First-principles data

a-InGaZnO4, Ga atom (bonded to 6 O; 3.02 Å from the defect) at interstitial H (charge -1; as H on metal; nearest metals Ga at 1.6 Å, Ga at 2.6 Å, In at 2.7 Å, Zn at 2.9 Å and Ga at 3.0 Å); LAK on r²SCAN geometries (remark: such values missed their lab check; a learned potential made the glass; usually not the lowest form at this charge; the sign means little, as η is near 1); C_Q (e²qQ/h) of ⁷¹Ga 8.8 MHz